| formula | space group | case | functional | result |
|---|---|---|---|---|
| (1 0 0) PrV₂Al₂₀ surface | Fd3̄m, #227 | 2 Al termination above 4 Al (out of PrAl₄) and 2 Al and, on the other side, Pr (out of PrAl₄) termination above 4 Al | r²SCAN | mean specific surface energy 1.21 J/m^2; average of the principal surface stresses (mean of both faces, tension positive) 2.4 N/m |
| Ni3Cu | Pm-3m | (100) surface, ending in NiCu over 2 Ni and, on the other side, ending in 2 Ni over NiCu | r²SCAN | mean specific surface energy 2.32 J/m^2; average of the principal surface stresses (mean of both faces, tension positive) 2.2 N/m |
| Mn5Si3-type Zr$_5$Si$_3$(10-10) | - | ZrSi-terminated, with Zr beneath and, on the other side, Zr-terminated, with Zr and Si beneath | r²SCAN | mean specific surface energy 2.16 J/m^2; average of the principal surface stresses (mean of both faces, tension positive) 1.2 N/m |
| inverse Heusler GaCoFe$_2$(100) | - | terminated by a half-occupied layer of FeCo, with FeGa beneath | r²SCAN | mean specific surface energy 2.26 J/m^2; average of the principal surface stresses (mean of both faces, tension positive) 1.0 N/m |
| Cu2Cr3TaS8 | R-3m | (01-12) surface, ending in Cu over Cr2S4 and, on the other side, ending in CrTaS4 over Cu | r²SCAN | mean specific surface energy 0.73 J/m^2; average of the principal surface stresses (mean of both faces, tension positive) -0.2 N/m |
| BiGdO$_4$(10-1) | P2$_1$/c | terminated by a half-occupied layer of O, with 2 O, a half-occupied layer of O and Bi beneath | r²SCAN | mean specific surface energy 1.06 J/m^2; E − E$_{VBM}$ of occupied surface states 0.78 eV; average of the principal surface stresses (mean of both faces, tension positive) -0.9 N/m |
| Sn$_2$Al$_2$Ba$_3$(011) | Immm | Ba-terminated, with Ba and Sn beneath and, on the other side, Ba-terminated, with Sn beneath | r²SCAN | mean specific surface energy 0.75 J/m^2; average of the principal surface stresses (mean of both faces, tension positive) 0.4 N/m |
| Cr$_4$NiCuSe$_8$(100) | F-43m | Cu-terminated, with Cr$_2$Se$_4$ beneath and, on the other side, Cr$_2$Se$_4$-terminated, with Ni beneath | r²SCAN | mean specific surface energy 0.60 J/m^2; average of the principal surface stresses (mean of both faces, tension positive) 0.1 N/m |
| AlCr$_2$VB$_4$(001) | Pmmm | Al-terminated, with Cr beneath and, on the other side, Cr-terminated, with B beneath | r²SCAN | mean specific surface energy 2.32 J/m^2; average of the principal surface stresses (mean of both faces, tension positive) -0.1 N/m |
| silver hollandite (Mn$_4$AgO$_8$) | - | (100)-oriented surface, Ag-terminated, with O beneath and, on the other side, O-terminated, with MnO beneath | r²SCAN | mean specific surface energy 0.79 J/m^2; average of the principal surface stresses (mean of both faces, tension positive) 0.8 N/m |
| 4H-gallium selenide(0001) | - | Se-terminated, with Ga beneath | r2SCAN+rVV10 | mean specific surface energy 0.13 J/m^2; cleavage energy per unit area 16.0 meV/Å^2; average of the principal surface stresses (mean of both faces, tension positive) 0.1 N/m |
| Zn$_2$MgS$_3$(110) | Cmc2$_1$ | Zn$_2$S$_2$-terminated, with MgZnS$_2$ beneath and, on the other side, MgZnS$_2$-terminated, with MgZnS$_2$ beneath | r²SCAN | mean specific surface energy 0.53 J/m^2; average of the principal surface stresses (mean of both faces, tension positive) 0.1 N/m |
| GeSi7 | P-43m | (100) surface, ending in 2 Si over 2 Si and 2 Si and, on the other side, ending in GeSi over 2 Si | r²SCAN | mean specific surface energy 1.45 J/m^2; average of the principal surface stresses (mean of both faces, tension positive) 1.2 N/m |
| delta-Ni$_3$Nb(010) | - | NbNi-terminated, with 2 Ni beneath and, on the other side, terminated by 2 Ni, with NbNi beneath | r²SCAN | mean specific surface energy 2.80 J/m^2; average of the principal surface stresses (mean of both faces, tension positive) 2.1 N/m |
| AlMnAg$_2$Se$_4$(001) | I-4 | terminated by Ag (out of AgMn), with 2 Se beneath and, on the other side, terminated by Mn (out of AgMn), with 2 Se beneath | r2SCAN+rVV10 | mean specific surface energy 0.57 J/m^2; average of the principal surface stresses (mean of both faces, tension positive) -0.3 N/m |
| C14 MoBe2 | P63/mmc | (10-10) surface, ending in 2 Be over 2 Be and Mo2Be and, on the other side, ending in 2 Be over Mo2Be | r²SCAN | mean specific surface energy 3.29 J/m^2; average of the principal surface stresses (mean of both faces, tension positive) 2.2 N/m |
| ZnPdLaCa(011) | Amm2 | terminated by a half-occupied layer of Ca, with Pd beneath and, on the other side, terminated by a half-occupied layer of Ca, with La beneath | r²SCAN | mean specific surface energy 0.92 J/m^2; average of the principal surface stresses (mean of both faces, tension positive) 0.7 N/m |
| Ag$_2$Sc(101) | I4/mmm | Ag-terminated, with Ag beneath and, on the other side, Sc-terminated, with Ag beneath | r²SCAN | mean specific surface energy 1.55 J/m^2; average of the principal surface stresses (mean of both faces, tension positive) 1.4 N/m |
| GaInAg$_2$Te$_2$Se$_2$(20-1) | C2 | AgInTe$_2$-terminated, with AgGaSe$_2$ beneath and, on the other side, AgGaSe$_2$-terminated, with AgInTe$_2$ beneath | r2SCAN+rVV10 | mean specific surface energy 0.42 J/m^2; average of the principal surface stresses (mean of both faces, tension positive) 0.6 N/m |
| AlPd$_3$La$_2$Si$_4$(001) | P-4m2 | Pd-terminated, with 2 Si beneath and, on the other side, La-terminated, with Si beneath | r²SCAN | mean specific surface energy 1.59 J/m^2; average of the principal surface stresses (mean of both faces, tension positive) 2.0 N/m |
| AgPtMg$_4$La$_2$(100) | Amm2 | LaAg-terminated, with Mg beneath and, on the other side, Mg-terminated, with Mg and LaPt beneath | r²SCAN | mean specific surface energy 1.00 J/m^2; average of the principal surface stresses (mean of both faces, tension positive) 0.6 N/m |
| Ag2Ga2Te3S | C2 | (001) surface, ending in Te over Ga and, on the other side, ending in Ag over Te | r2SCAN+rVV10 | mean specific surface energy 0.46 J/m^2; average of the principal surface stresses (mean of both faces, tension positive) 0.2 N/m |
| Mn$_3$Zn$_3$O$_8$(001) | C2/m | Mn-terminated, with Zn beneath and, on the other side, Zn-terminated, with O beneath | r²SCAN | mean specific surface energy 1.41 J/m^2; average of the principal surface stresses (mean of both faces, tension positive) -1.2 N/m |
| ZnPt$_3$Sr$_2$Ge$_4$(001) | P-4m2 | terminated by a half-occupied layer of Sr, with Pt beneath and, on the other side, terminated by a half-occupied layer of Sr, with Ge beneath | r²SCAN | mean specific surface energy 1.12 J/m^2; average of the principal surface stresses (mean of both faces, tension positive) -0.5 N/m |
| BeZn$_3$Te$_4$(110) | P-43m | Te-terminated, with 2 Zn beneath and, on the other side, ZnBeTe$_2$-terminated, with Te beneath | r2SCAN+rVV10 | mean specific surface energy 0.46 J/m^2; surface LUMO depth below the bulk conduction band minimum 0.16 eV; average of the principal surface stresses (mean of both faces, tension positive) 0.3 N/m |
| AgHfO(PO4) | C2/c | (11-1) surface, ending in Ag over 2 O and, on the other side, ending in O over Hf | r²SCAN | mean specific surface energy 0.97 J/m^2; surface LUMO depth below the bulk conduction band minimum 0.19 eV; average of the principal surface stresses (mean of both faces, tension positive) 0.1 N/m |
| BaPd2As2 | P4/mmm | (101) surface, ending in Pd over As and, on the other side, ending in As over BaPd | r²SCAN | mean specific surface energy 0.79 J/m^2; average of the principal surface stresses (mean of both faces, tension positive) 0.8 N/m |
| Zr$_3$MgC$_2$(10-11) | P6$_3$/mmc | terminated by Mg (out of MgZrC), with Zr, ZrC (out of MgZrC), Zr, C, MgC (out of MgZrC) and Zr beneath and, on the other side, terminated by Zr (out of MgZrC), with C, Mg (out of MgZrC), Zr, Zr, ZrC (out of MgZrC) and C beneath | r²SCAN | mean specific surface energy 1.86 J/m^2; average of the principal surface stresses (mean of both faces, tension positive) 1.5 N/m |
| ZnIr$_2$B$_2$(101) | I4/mmm | Zn-terminated, with B beneath and, on the other side, B-terminated, with Ir beneath | r²SCAN | mean specific surface energy 2.13 J/m^2; average of the principal surface stresses (mean of both faces, tension positive) 2.7 N/m |
| Co$_2$Si$_3$(100) | P-4c2 | Si-terminated, with 2 Co beneath and, on the other side, Si-terminated, with Si and 2 Co beneath | r²SCAN | mean specific surface energy 1.39 J/m^2; average of the principal surface stresses (mean of both faces, tension positive) 3.5 N/m |
| L12 Co$_3$Ti(100) | Pm-3m | terminated by 2 Co, with TiCo beneath and, on the other side, TiCo-terminated, with 2 Co beneath | r²SCAN | mean specific surface energy 2.45 J/m^2; average of the principal surface stresses (mean of both faces, tension positive) 2.2 N/m |
| SnCu$_2$BaSeS$_3$(010) | P1 | terminated by a half-occupied layer of Ba, with S beneath and, on the other side, terminated by a half-occupied layer of Ba, with Se beneath | r2SCAN+rVV10 | mean specific surface energy 0.56 J/m^2; average of the principal surface stresses (mean of both faces, tension positive) 0.4 N/m |